Simulation summary

Formula  Space group  Method  Mean electron mass [m_e]
Cr2 Li2 S6 Ti1  No. 12  r2SCAN meta-GGA  3.20